decomposition of surface-bound MoBr$_{3}$ to surface-bound MoBr$_{2}$ and bromine adatom on Mo(110) | harmonic transition-state theory on optB88-vdW//rev-vdW-DF2 (remark: the same calculation in rev-vdW-DF2 missed its lab check on barriers; no saddle, as the path falls straight to the products; a reactant or product has no intact minimum; further bonds break past the saddle) | log10 of the site-normalized backward rate constant in s⁻¹ at unit coverages, 300 °C 7.4
binding of F⁻ to [ScF$_{5}$(H$_{2}$O)]²⁻ in water to give [ScF$_{6}$]³⁻ and H$_{2}$O | ωB97M-V/SMD//B3LYP-D4 with no outer waters (remark: this method missed its lab check; the method's mean absolute error on like measurements is 8.1 log units) | common logarithm of the equilibrium binding constant at 25 °C 7.6 | standard reaction Gibbs energy at 25 °C -43.3 kJ mol⁻¹
zinc blende GaAs (F-43m, cubic), substitutional Mo on the Ga site (Mo$_{Ga}$) | r2SCAN with HSE06 band edges (remark: spin-orbit coupling matters here, and is left out; less sure for a partly filled d or f shell; a charge may not be stable) | transition level ε(+1/0) measured from the VBM 0.95 eV | transition level ε(+1/0) measured down from the CBM 0.40 eV | transition level ε(0/−1) measured from the VBM 1.05 eV | transition level ε(0/−1) measured down from the CBM 0.31 eV [measured: GaAs (F-43m): defect level below the conduction band = 0.806 eV (for Mo, acceptor, substitutional, Ga site uncertain, luminescence)]
non-crystalline In-Zn oxide of metal composition In:Zn = 1:5, O atom (bonded to 1 In and 3 Zn; 3.13 Å from the defect) at an O vacancy holding one H (charge -1; as H on metal; the missing O was bonded to 4 Zn; nearest metals Zn at 1.8 Å, Zn at 1.9 Å, Zn at 2.1 Å, Zn at 2.7 Å and Zn at 3.1 Å) | r²SCAN (remark: not checked against measurements; a learned potential made the glass; it may ionize in a larger cell; metals trap two of the electrons, and in HSE06 such forms are almost never as stable as charge +1; without the cell's charged background, about 0.2 eV higher per unit of positive charge; with the core hole its sign may differ) | O 1s BE shift (initial state only) vs. mean O BE of the defect-free film -0.23 eV | initial-state ΔBE(O 1s) vs. the same atom without the defect -0.17 eV
amorphous In-Ga-Zn oxide (In:Ga:Zn = 1:3:2), Zn atom (bonded to 5 O; 3.56 Å from the defect) at an O vacancy (charge +2; the missing O was bonded to 1 In, 1 Ga and 2 Zn; nearest metals In at 2.4 Å, Zn at 2.5 Å, Zn at 2.8 Å, Ga at 3.0 Å and Ga at 3.3 Å) | r²SCAN (remark: not checked against measurements; a learned potential made the glass; without the cell's charged background, about 0.2 eV higher per unit of positive charge; with the core hole its sign may differ) | Zn 1s BE shift (initial state only) vs. mean Zn BE of the defect-free film -0.14 eV | initial-state ΔBE(Zn 1s) vs. the same atom without the defect 0.02 eV
silanol-terminated SiO$_{2}$ (α-cristobalite, (101) face) with 4.9 single ≡Si–OH sites per nm², Sb atom (in C6H19N3Sb; bonded to 3 N, and to O of the surface) of reacted Sb(NMe2)3 (turned into C6H19N3Sb (with H from the slab, on O)), adsorbed at an areal density of 0.61/nm² | r2SCAN on r2SCAN+rVV10 geometries (remark: other products may be lower; less sure, as electrons probably drifted into a level that the hole pulls down) | Bader charge on Sb in the core-hole state, including the charge of the hole 1.94 e | screening electrons gained by the adsorbate with the core hole (Bader count, which overstates charge transfer) 0.16
acetic acid adsorbed on bare bixbyite In2O3(111), coverage 0.56 per nm², reacted: split into C2H3O2 (on In) and H (on O), 1 O-H bond opened | r2SCAN+rVV10 (remark: other products may be lower) | reaction energy for chemisorption from the gas, with reaction at the surface (negative = exothermic) -2.74 eV
a-InGaZnO (In:Ga:Zn = 1:1:2), O atom (neighbours Zn at 1.89 Å (which has 4 O), Zn at 1.98 Å (3 O), Zn at 2.05 Å (4 O), Zn at 2.27 Å (4 O); 2.54 Å from the defect) at an O vacancy holding two H (charge 0; as two H on metals; the missing O was bonded to 1 In and 3 Zn; nearest metals Zn at 1.8 Å, In at 2.1 Å, Zn at 2.1 Å, Zn at 2.6 Å and Zn at 3.5 Å) | r²SCAN (remark: such values missed their lab check; a learned potential made the glass) | ¹⁷O C_Q 1.76 MHz | asymmetry parameter η of the electric field gradient tensor 0.46
trisilylamine adsorbed on bare CoSi2(111), ending in a Si-Co-Si trilayer, coverage 0.91 per nm², intact | r2SCAN+rVV10 (remark: at best metastable, as a reacted form is lower in r2SCAN+rVV10) | adsorbate net charge from Bader analysis -0.11 e | adsorbate-induced work function change -1.03 eV
Al1 N1 (P6$_{3}$mc, hexagonal), recoil event initiated on the nitrogen sublattice, wurtzite, PKA bonded to 4 Al, 192-atom supercell at 0 K, launched toward a bonded neighbor about 3° off that bond axis, 3° from the direction to a bonded neighbor, 71° from the c axis, impact parameter 0.1 Å with the Al atom 1.9 Å ahead, single trajectory at a PKA energy of 39.1 eV | r2SCAN molecular dynamics | PKA displacement at t = 2.42 fs 0.55 angstrom | PKA displacement at t = 3.41 fs 0.74 angstrom | PKA displacement at t = 5.69 fs 0.95 angstrom | PKA displacement at t = 7.99 fs 0.84 angstrom | PKA displacement at t = 12.07 fs 0.50 angstrom | PKA displacement at t = 17.24 fs 0.33 angstrom
decomposition of surface-bound NH$_{3}$ to surface-bound NH$_{2}$ and hydrogen adatom on Co(0001) | r2SCAN+rVV10//rev-vdW-DF2 (remark: not checked against measurements) | reaction energy with each species adsorbed separately -0.19 eV
Hf$_{0.5}$Zr$_{0.5}$O$_{2}$ in the tetragonal P42/nmc structure with Al replacing 6.25% of the cations, charge-balanced by vacancies on 1.56% of the O sites, in-plane cell vectors of the polar phase's (111) plane scaled by 0% biaxial strain, own orientation of lowest energy, one special quasi-random Hf$_{15}$Zr$_{15}$Al$_{2}$O$_{63}$ cell | r²SCAN (remark: the same calculation in r2SCAN+rVV10 missed its lab check; the tetragonal cell is distorted, and is tetragonal only on average; functionals disagree widely) | mean static relative permittivity at constant strain 33.3 | clamped static out-of-plane κ for a fourfold axis about 55° to the film normal 30.8 | smallest principal value of ε$_{r}$^S (static) 19.0 | intermediate principal clamped static permittivity ε^S 35.0 | highest principal static relative permittivity at constant strain 45.9
diamond cubic Si (Fd-3m), Sn migration by the vacancy mechanism, path: the lowest for long-range travel, on Si's site, paired with a vacancy of Si, charge -1 | r²SCAN (remark: this method missed its lab check) | ΔV$_{m}$ (> 0 if the migration barrier rises under compression) -4.2 Å3 | rate of change of the diffusion barrier with equibiaxial tensile strain in the (001) plane, lowest value over orientations -1 meV/% | dE_m/dε for in-plane biaxial strain, (001) plane (ε > 0 in tension, max. over orientations) 82 meV/% | (∂E$_{m}$/∂ε)_min over orientations, uniaxial stress along [110], tension positive -79 meV/% | maximum strain derivative of the migration barrier over orientations, uniaxial stress along [110] (tensile strain positive) 93 meV/%
Ta(NH)I$_{5}$_ad + H_ad → Ta(NH)I$_{4}$_ad + HI_ad on TaN(10-11) (ε phase, N-terminated) | r2SCAN+rVV10//rev-vdW-DF2 (remark: this method puts whole depositions too far uphill; may include the slab's own magnetism; a pose with a barely broken bond is lower) | reaction energy with each species adsorbed separately -1.35 eV
Cu (Fm-3m), Zr-N pair (Zr on Cu's site and interstitial N), 108-site supercell, 1.99 Å apart, sharing 4 host neighbours, N beside 5 Cu | r²SCAN | minimum N-Cu distance 1.90 angstrom
gaseous SnFBr, name: bromofluorotin | CCSD(T)//ωB97X-D3(BJ) (remark: not checked against measurements) | ionisation energy (vertical) 10.31 eV | AIE 10.16 eV | vertical electron affinity (VEA) 1.23 eV | electron affinity (adiabatic) 1.42 eV | vertical electron detachment energy of the anion 1.56 eV
O⁻ formation from gas-phase TeO$_{2}$F⁻ by neutral loss of TeOF | ωB97M-V//ωB97X-D3(BJ) (remark: not checked against measurements) | reaction energy for dissociation at 0 K 5.31 eV
a-InGaZnO (In:Ga:Zn = 1:2:1), O atom (bonded to 2 Ga and 1 Zn at 1.87 to 1.96 Å), defect-free quenched configuration #4 | r2SCAN with semicore states (remark: such values missed their lab check; a learned potential made the glass) | ¹⁷O C_Q 4.67 MHz
single gas-phase pair of neutral Kr and Cd atoms, unrestricted formalism, lowest electronic state obtained | scalar-relativistic r2SCAN | ⟨S²⟩ value at R = 0.3 Å 2.00 | ⟨S²⟩ value at R = 0.35 Å 0.00 | ⟨S²⟩ value at R = 0.4 Å 2.00 | ⟨S²⟩ value at R = 0.45 Å 6.00 | ⟨S²⟩ value at R = 0.5 Å 2.01 | ⟨S²⟩ value at R = 0.6 Å 2.02
asymmetric 43.1° grain boundary (3 -15 5)/(13 -9 3) (Σ37) in L12 Al3Sc | PBEsol (remark: not checked against measurements) | grain boundary energy per unit area 1.18 J/m2
bare monoclinic HfO2(-111), recoil ejection of Hf from the surface, kick along the outward normal to the Hf atom, which has 6 Hf-O bonds to the surface and lies 0.91 Å below the highest atom, 1.31 nm² cell at 0 K, one trajectory after a recoil of 17.38 eV | r2SCAN molecular dynamics | displacement of Hf along the outward surface normal after 143.48 fs 3.53 angstrom | displacement of Hf along the outward surface normal after 187.42 fs 4.00 angstrom | displacement of Hf along the outward surface normal after 246.3 fs 4.51 angstrom
LaNiP (P63/mmc), r2SCAN structure | r2SCAN with spin–orbit coupling | ⟨v$_{F}$⟩ 3.04 ×10⁵ m/s
AuAl (P21/m), stoichiometric crystal, cell with β = 92° | RPBE + transition-state theory with r2SCAN vibrations (remark: the same calculation in r2SCAN missed its lab check on diffusion in compounds; a lower path may exist) | Arrhenius activation energy at 300 °C of the net-transport (not tracer) diffusivity of Al (across (100)) 1.49 eV | log10 of the net-transport (not tracer) diffusivity of Al in cm²/s at 100 °C (across (100)) -20.5 | log10 of the net-transport (not tracer) diffusivity of Al in cm²/s at 300 °C (across (100)) -13.5 | log10 of the net-transport (not tracer) diffusivity of Al in cm²/s at 400 °C (across (100)) -11.6
Ru (P6$_{3}$/mmc, hexagonal), freestanding (10-10) thin film (t = 1.17 nm), 10 atomic planes, both surfaces ending in Ru 0.78 Å above the adjacent plane as cut | r²SCAN (remark: magnetic here, unlike the bulk, perhaps spuriously; functionals differ widely on its moments) | g(E$_{F}$), electronic density of states per atom at the Fermi level 0.943 states/(eV atom)
amorphous In-Ga-Zn oxide (In:Ga:Zn = 3:1:2), In atom (bonded to 5 O and 1 H; to 5 O without the defect; 1.83 Å from the defect) at an O vacancy holding one H (charge -1; as H on metal; the missing O was bonded to 3 In and 1 Zn; nearest metals Zn at 1.7 Å, In at 2.1 Å, In at 2.4 Å, In at 2.5 Å and In at 3.5 Å) | r²SCAN (remark: such values missed their lab check, which had only other elements; a learned potential made the glass; it may ionize in a larger cell; metals trap two of the electrons, and in HSE06 such forms are almost never as stable as charge +1) | ¹¹⁵In nuclear quadrupole coupling constant (C_Q) -196 MHz | asymmetry parameter η of the electric field gradient tensor 0.61
breakup of surface-bound HCN into surface-bound CN and H fragments on (021)-oriented, Si-terminated C49 TiSi$_{2}$ (crystal axes chosen so that a < c < b) | harmonic transition-state theory on optB88-vdW//rev-vdW-DF2 (remark: the same calculation in rev-vdW-DF2 missed its lab check on barriers) | 200 °C forward rate constant, log10(k/s⁻¹) 3.0 | 300 °C forward rate constant, log10(k/s⁻¹) 4.8 | 400 °C forward rate constant, log10(k/s⁻¹) 6.1 | log10 of the site-normalized backward rate constant in s⁻¹ at unit coverages, 300 °C 7.7 | log10 of the fraction of gas-phase collisions with the surface that lead to reaction at 300 °C 0.0
the product complex of the gas-phase ligand exchange Ti(N(CH3)2)4 + AlH(CH3)2 → TiH(N(CH3)2)3 + Al(N(CH3)2)(CH3)2, singlet | ωB97M-V//ωB97X-D3(BJ) (remark: not checked against measurements) | enthalpy minus the summed enthalpies of the isolated reactants, all at 298 K -147.6 kJ mol⁻¹
amorphous InGaZnO4 (cooled at 270 K/ps), O atom (bonded to 3 In; 3.57 Å from the defect) at interstitial H (charge +1; as a hydroxyl; nearest metals Zn at 2.6 Å, Ga at 2.7 Å, In at 2.7 Å, Zn at 2.7 Å and Zn at 2.8 Å) | LAK on r2SCAN geometries (remark: such values missed their lab check; a learned potential made the glass) | ¹⁷O C_Q 3.80 MHz
aqueous cleavage of the Si-B bond of Si(OH)3-BH3⁻ (a cluster model of boron-doped silicon) by HF2⁻, direct mechanism with no adduct intermediate, 3 additional explicit waters, etchant concentration 1 mol/L | ωB97M-V/SMD//B3LYP-D4 (remark: this method missed its lab check; continuum solvation is poor at so high a charge) | electronic complexation energy (reactant complex minus separated reactants) -47.9 kJ mol⁻¹ | electronic energy of the first transition state relative to the separated reactants (H transfer) 35.2 kJ/mol | electronic energy of the intermediate relative to the separated reactants (with the bond whole) -17.7 kJ/mol | electronic energy of the second transition state relative to the separated reactants (Si-F forms and Si-B breaks) 3.0 kJ/mol | ΔE$_{el}$(separated reactants → product complex) -156.9 kJ mol⁻¹
third transition state for Si–N bond cleavage in Si(CH$_{3}$)$_{2}$(NH$_{2}$)-NHSiH$_{3}$ (SiCN cluster model) by H$_{3}$PO$_{4}$ in water, 3 further explicit waters, etchant at 1 mol/L, associative path; at this point: Si-N breaks | ωB97M-V/SMD//B3LYP-D4 | bond order (Wiberg) of the Si–N linkage to the departing fragment 0.08 | IAO partial charge of the central Si 1.66 e | IAO charge on the leaving N -1.01 e
A-La$_{2}$O$_{3}$, substitutional C on the O site (C$_{O}$), Wyckoff 1a site, coordinated by 6 La and 6 O, mean neighbour distance 2.94 Å | HSE06 (remark: r2SCAN misplaces the host's 4f levels; a charge may not be stable; the host's gap may be too narrow) | transition level ε(+2/+1) measured from the VBM 2.98 eV | transition level ε(+2/+1) measured down from the CBM 2.29 eV | transition level ε(+1/0) measured from the VBM 3.00 eV | transition level ε(+1/0) measured down from the CBM 2.28 eV | transition level ε(0/−1) measured from the VBM 3.01 eV | transition level ε(0/−1) measured down from the CBM 2.26 eV
gas-phase DEA reaction RuHCl$_{3}$ + e⁻ → RuHCl$_{2}$⁻ + Cl | r2SCAN-D4//ωB97X-D3(BJ) (remark: not checked against measurements; a ground state's spin is unsure) | thermochemical threshold at 0 K 0.32 eV